Cd2Mn2NaP3 [R3m, rhombohedral] by r2SCAN+rVV10 → crystal density 4.55 g/cm^3, decomposition energy (negative if stable) 70 meV/atom, E_coh per atom 3.06 eV/atom
NiCu2Zn [P4/mmm] by r2SCAN → modulus of elasticity in shear 70 GPa, Young's modulus 184 GPa
Al4C4Zr [R3m, rhombohedral] by r2SCAN → bulk elastic modulus 183 GPa
CaHo2Te4 [R-3m, rhombohedral] by PBE → crystal density 5.89 g/cm^3; vs experiment: CaHo2Te4 (rhombohedral): density = 6.15 g/cm³